LC-ωPBE-D3(BJ)/SMD//B3LYP-D4 with no outer waters run on the aqueous equilibrium [Cu(H2O)4]⁺ + NO3⁻ ⇌ [Cu(NO3)(H2O)3] + H2O, ligand, in any protonation state: nitrate (remark: the same calculation in ωB97M-V/SMD missed its lab check; the method's mean absolute error on like measurements is 8.8 log units) finished: log10 of the complex formation constant at 25 °C = 0.5
HSE06 (partly with r²SCAN force constants) + T-matrix and Boltzmann transport run on zinc-blende SiC, C-site Ga, charge -1, no free-carrier scattering, 1e20 defects/cm³ (remark: the same calculation in r2SCAN missed its lab check on dopants that give free carriers) finished: avg. phonon-defect scattering rate (ΔM only, f = 2 THz) = 0.32 ns⁻¹, avg. phonon-defect scattering rate (ΔM only, f = 3 THz) = 2.1 ns⁻¹, avg. phonon-defect scattering rate (ΔM only, f = 4 THz) = 9.7 ns⁻¹, avg. phonon-defect scattering rate (ΔM only, f = 6 THz) = 160 ns⁻¹, avg. phonon-defect scattering rate (ΔM only, f = 8 THz) = 120 ns⁻¹, avg. phonon-defect scattering rate (ΔM only, f = 12 THz) = 55 ns⁻¹
a collision-limit estimate on r²SCAN-D4//PBE0-D3(BJ) run on gas-phase reaction Ir(allyl)(cod) → Ir(cod) + allyl, cod: 1,5-cyclooctadiene (remark: not checked against measurements) finished: log10 k_∞ (s⁻¹), upper bound, 200 °C = -20.0, log10 k_∞ (s⁻¹), upper bound, 300 °C = -13.0, log10 k_∞ (s⁻¹), upper bound, 400 °C = -8.1
scalar-relativistic r²SCAN run on Si–Se pair (neutral atoms, isolated), lowest electronic state found, spin-unrestricted finished: ⟨S²⟩ at 1.8 Å = 0.00, ⟨S²⟩ at 2 Å = 0.00
GGA-PBEsol run on periodic stack of TiO2 and ZrO2 (001) layers sharing one rutile lattice, 2 and 1 cation planes in turn, stress-free, space group C2/c, the ideal rutile cell's axes a ≤ b, single domain at 0 K and fixed strain (remark: the same calculation in r2SCAN+rVV10 missed its lab check; the rutile cell can't hold a distortion that may lower it; undoped rutile TiO2 comes out much too soft) finished: dielectric constant κ normal to the layers, averaged over the field range ±1 MV/cm = 114, induced dipole moment per unit volume perpendicular to the layers at 1 MV/cm = 9.97 μC cm⁻², energy storage density at 1 MV/cm perpendicular to the layers = 5.02 J/cm³
PBE0-D3(BJ) run on gaseous SnMe(OH)3 finished: permanent dipole moment = 0.40 D, energy of the highest-lying occupied molecular orbital = -8.44 eV, theoretical E_gap (HOMO-LUMO) = 7.31 eV, vibrational zero-point energy = 198.7 kJ mol⁻¹, entropy at 298 K and standard pressure = 393 J/(mol K), harmonic frequency of the mode with the highest IR intensity = 625 cm⁻¹
r²SCAN run on Si3N4 (P63/m), β-Si3N4-type structure, in tension along [2-1-10], other stresses relaxed finished: length of the most stretched Si–N bond at 23.1% tensile strain = 2.898 Å, length of the most stretched Si–N bond at 23.8% tensile strain = 2.992 Å, length of the most stretched Si–N bond at 25% tensile strain = 3.156 Å
r²SCAN run on monoclinic ZrO2 (P21/c), O vacancy, in its lowest form at each charge (remark: not checked against measurements) finished: relaxation volume ΔV_rel of the +1 charge state, Fermi energy at the valence band edge = -1.6 Å3, relaxation volume ΔV_rel of the +1 charge state, Fermi energy at the conduction band edge = -1.5 Å3
rev-vdW-DF2 run on the reaction CH3C(C)CH* + O* → CH2C(C)CH* + OH* on Ru(10-15) (remark: this method missed its lab check) finished: energy barrier measured from the isolated adsorbed reactants = 1.47 eV
ωB97M-V/SMD//B3LYP-D4 with no outer waters run on aqueous conversion of [Cu(OH)2(H2O)3] (square pyramidal, doublet) to [Cu(OH)2(H2O)] (T-shaped, doublet), balanced by liquid water (remark: not checked against measurements) finished: standard Gibbs free energy change at 25 °C = 14.8 kJ mol⁻¹
r²SCAN+rVV10 run on initially unpassivated copper (110) surface with nitrogen adsorbed to an areal density of 16.7 atoms/nm², reaction 1/2 N2(g) → N(surface), 0.72 nm² cell (remark: this method missed its lab check; a rebuilt layer, which a real surface needn't reach; the slab may be too thin) finished: mean differential reaction energy over the range from zero to this coverage = 0.74 eV, ΔE_r averaged over the coverage interval starting at 11.2 nm⁻² and ending at this coverage = 1.19 eV
r²SCAN run on low-density amorphous InGaZnO4 (4.75 g/cm³), O atom (of a hydroxyl; neighbours Ga at 1.87 Å (which has 4 O), In at 2.19 Å (6 O), In at 2.60 Å (5 O); H at 0.993 Å; 0.99 Å from the defect) at interstitial H (charge +1; as a hydroxyl; nearest metals Ga at 2.3 Å, Ga at 2.6 Å, In at 2.7 Å, Ga at 2.9 Å and Ga at 3.1 Å) (remark: such values missed their lab check; a learned potential made the glass; includes a lasting rearrangement of the glass) finished: ¹⁷O QCC (C_Q) = -4.91 MHz, η_Q = 0.79
rev-vdW-DF2 run on reaction MoH2Cp2* → MoH2(cyclo[CCHCHCHCH])(Cp)* + H* on Si-terminated hexagonal MoSi2(10-11) (remark: this method missed its lab check) finished: activation energy from the adsorbed reactant = 0.87 eV, TS energy vs. gas-phase reactant = -0.37 eV
r²SCAN run on a-GaZnO (Ga:Zn = 1:2), O atom (bonded to 4 Zn; 3.28 Å from the defect) at an O vacancy (charge 0; the missing O was bonded to 4 Zn; nearest metals Zn at 1.5 Å, Zn at 1.5 Å, Zn at 1.8 Å, Ga at 2.9 Å and Zn at 3.0 Å) (remark: such values missed their lab check; a learned potential made the glass) finished: ¹⁷O QCC (C_Q) = 1.62 MHz, η_Q = 0.37
ωB97M-V//ωB97X-D3(BJ) run on gaseous ZnMe(NSi2H6), name: (disilylamido)(methyl)zinc finished: √⟨r²⟩ of the excess-electron orbital at the anion's equilibrium structure = 2.3 Å
GGA-PBEsol run on clean Si(001)-(2×1) surface, band of the P-H stretch of PH2 bonded to Si (2 modes per cell) at the reacting site after the step PH3(g) → PH2* + H* (at the two atoms of one dimer (bare Si and bare Ge)), 2.4 nm² cell (remark: not checked against measurements; the product may have lower forms; rough, from few k-points) finished: IR band intensity per simulation cell (sum over both field directions parallel to the surface) = 16 km/mol
scalar-relativistic r²SCAN run on O–La pair (neutral atoms, isolated), lowest electronic state found, relative to the separate atoms (remark: not checked against measurements) finished: interaction energy ΔE_int at 0.6 Å = 490.1 eV, interaction energy ΔE_int at 0.7 Å = 297.7 eV
rev-vdW-DF2 run on reaction Sc(acac)2* + H* → Sc(acac)* + Hacac* on Al/Sc-terminated Al3Sc(111), Hacac: acetylacetone (enol), acac: acetylacetonate (remark: this method puts whole depositions too far uphill) finished: reaction energy at infinite separation of the adsorbed species = 1.80 eV
LAK + defect scattering theory run on Mo3Al (Pm-3n), off-center substitutional C at the Mo site (remark: not checked against measurements) finished: specific residual resistivity (dilute limit) = 38.6 μΩ cm per at.%
r²SCAN+rVV10 run on SiMe2Cl2 adsorbed on α-quartz SiO2(0001) with 9.7 geminal silanols per nm², coverage 0.70 per nm², intact finished: q_ads (Bader, net) = 0.01 e, adsorbate-induced shift of the vacuum level = -0.48 eV
r²SCAN run on polar orthorhombic (Pca21) Hf0.5Zr0.5O2 with uncompensated vacancies on 3.12% of the O sites, (111) film at 0% biaxial strain, one quasi-random Hf16Zr16O62 cell (remark: not checked against measurements) finished: a-axis lattice constant = 5.261 Å, b lattice parameter = 5.057 Å, unit-cell parameter c = 5.059 Å
r²SCAN ΔSCF on r²SCAN+rVV10 geometries run on bare RuAl(110), surface Ru atom (bonded to 6 Al and 4 Ru, and to Cl and In of the adsorbate; 0.1 Å above the adsorbate-free surface's top heavy atom) beside reacted InCl3 (split into ClIn (on Ru) and 2 × Cl (on Al and Ru)), coverage 1.00 per nm² (remark: its lab check passed, but had no case like this; its calibration, in a metal, may not carry over; other products may be lower) finished: binding energy of the Ru 3d5/2 photoemission line (zero at the Fermi level, calibrated using one measured line) = 278.79 eV
rev-vdW-DF2 run on solid Zr(C5Me5)(C7H15N2)(Me)2 (C7H15N2 has SMILES CCN=C[N-]C(C)(C)C), molecular crystal, space group P21/c, 4 formula units per primitive cell, an ordered model of a disordered crystal finished: d_avg(Zr–N) = 2.301 Å, d_avg(Zr–C) = 2.459 Å, shortest intermolecular H···H distance = 2.08 Å, closest intermolecular C···H contact = 2.90 Å, shortest intermolecular C···C distance = 3.53 Å
harmonic transition-state theory on r²SCAN+rVV10//rev-vdW-DF2 run on the reaction Ni(CH2CHCH2)(Cp)* → Ni(Cp)* + CH2CHCH2* on Ni(111) (remark: the same calculation in rev-vdW-DF2 missed its lab check on barriers; the path may rise further; only an estimate, as no saddle converged) finished: lg(k_fwd/s⁻¹) at 200 °C = 6.1, lg(k_fwd/s⁻¹) at 300 °C = 7.1, lg(k_fwd/s⁻¹) at 400 °C = 7.8, log10 k_b (s⁻¹ per site, unit coverages) at 300 °C = -7.7, log10 of the reaction probability per gas-surface collision at 300 °C = -0.1
HSE06 on r²SCAN geometries run on a-In–Ga–Zn–O with cation ratio In:Ga:Zn = 3:1:1, H atom (of a hydroxyl; nearest O at 0.969 and 2.01 Å; its O has Zn at 1.95 Å (which has 4 O), Zn at 2.03 Å (4 O), In at 2.18 Å (5 O)) at interstitial H (charge -1; as a hydroxyl; nearest metals Zn at 2.3 Å, Zn at 2.5 Å, In at 2.5 Å, In at 2.8 Å and Ga at 3.0 Å) (remark: such values missed their lab check, which had only other elements; a learned potential made the glass; metals trap two of the electrons, and in HSE06 such forms are almost never as stable as charge +1; includes a lasting rearrangement of the glass) finished: C_Q(²H) = 0.291 MHz, η_Q = 0.02
r²SCAN+rVV10//PBE0-D3(BJ) run on gas-phase reaction CH3CH(CH3)NCHCHNH → CH3CHNCHCHNH + CH3 finished: molar enthalpy of reaction at 298 K = 253.8 kJ mol⁻¹
r²SCAN+rVV10 run on La-substituted m-phase ZrO2 (P21/c) with a La cation fraction of 6.25% and a compensating O-vacancy fraction of 1.56%, clamped to the polar phase's (111) plane at -3% biaxial strain, in its own lowest orientation, one quasi-random Zr30La2O63 cell (remark: not checked against measurements) finished: mean strain-clamped static permittivity, electronic plus ionic = 21.1, ε_zz(0) at fixed strain, z along the film normal, long axis ≈55° and twofold axis ≈55° from z, z within its acute angle = 22.8, mean electronic dielectric constant = 4.92, smallest principal static relative permittivity, strain-clamped = 16.7, intermediate principal component of the static permittivity tensor (clamped) = 21.9, highest principal component of the static clamped-strain permittivity = 24.7
RPBE run on planar fault with fault vector ≈ [0.28 -0.32 0.39] obtained by relaxing the 1/2[1 -1 1](2 3 1) APB in CsCl-type IrAl (remark: not checked against measurements; it slid to another displacement vector as it relaxed) finished: anti-phase boundary energy = 0.762 J/m2
rev-vdW-DF2 run on TaNF4 adsorbed on the nitrogen-terminated (10-11) face of epsilon-phase TaN (remark: this method missed its lab check) finished: formation energy referenced to solid Ta and gas-phase HF, NH3 and H2 = -8.48 eV
transition-state theory on r²SCAN+rVV10 (no better than guessing on published processes) run on TiN(111) bearing a full monolayer of O on the next N sites, one third of them capped with H, vs. amorphous HfO2 at 6.7 OH/nm², initial uptake of tetrakis(dimethylamido)hafnium after the inhibitor butylphosphonic acid (100 Pa; a layer with a one-molecule gap in each cell wherever it stays), precursor at 10 Pa (remark: this method missed its lab check on sticking probabilities; first steps on ideal surfaces, not a film's selectivity; one patch of a glass that a learned potential made; this approach missed its lab check on selectivity; uptake on HfO2 may be too high; uptake on oxidised TiN is rough) finished: log10 of the uptake rate ratio, surface-oxidized TiN versus HfO2, 150 °C = 0.0, log10 of the uptake rate ratio, surface-oxidized TiN versus HfO2, 250 °C = 0.9
r²SCAN+rVV10//rev-vdW-DF2 run on the reaction 2 Ru(dmbd)(CO)3(g) + 3 SiHCl3(g) → Ru2Si3(s) + 6 C2H2(g) + 6 CO(g) + H2(g) + 9 HCl(g), dmbd: 2,3-dimethylbutadiene (remark: this method missed its lab check, putting depositions too far uphill) finished: reaction energy from total electronic energies = 26.52 eV, reaction free energy at 200 °C with each gas at 1 bar = 13.07 eV, reaction free energy at 300 °C with each gas at 1 bar = 10.63 eV, reaction free energy at 400 °C with each gas at 1 bar = 8.19 eV
ωB97X-D3(BJ) run on saddle point for the gas-phase BCl3 + AlH3 → BHCl2 + AlH2Cl ligand-exchange reaction, singlet path, step 2 of 2 finished: interatomic distance R(B-Cl) for the bond cleaved during the reaction = 2.53 Å, B–Cl Mayer BO (bond cleaved in the reaction) = 0.27, interatomic distance R(Al-H) for the bond cleaved during the reaction = 1.93 Å, Al–H Mayer BO (bond cleaved in the reaction) = 0.22, B–H distance (bond formed in the reaction) = 1.23 Å, bond order (Mayer) of the B–H bond formed on going from reactants to products = 0.74